| crystal | space group | case | functional | remark | workfunction [eV] |
|---|---|---|---|---|---|
| orthorhombic Ag$_3$Cu$_7$ | Pmmm, #47 | (110) surface, film thickness 8.1 Å | DFT-PBEsol | doubtful: the cells may differ in a second way, such as a distortion that only some of them made, so their differences needn't come from the stated change | 4.7 |
| tetragonal yttrium nickel borocarbide (YNi$_2$B$_2$C) | I4/mmm, #139 | (100) surface, film thickness 5.3 Å | r2SCAN+rVV10 | - | 4.1 |